Computed values

Calculations on a free-standing (011) film of 8 cation layers cut from polar orthorhombic (Pca21) ZrO2 (polar axis c, with 3 × (O replaced by NH) on each face per 38 Å² cell) with r2SCAN+rVV10 (remark: not checked against measurements; includes the effect of the field from its faces' net charge; it may have no barrier to the lower form; only metastable) yield an excess stress per surface in the direction of the 5.27 Å cell edge (positive values tensile) of 1.14 N/m, an excess stress per surface transverse to the 5.27 Å cell edge (positive values tensile) of 5.75 N/m and an absolute off-diagonal in-plane component of the excess stress tensor per face, with one axis along the 5.27 Å cell edge of 0.26 N/m.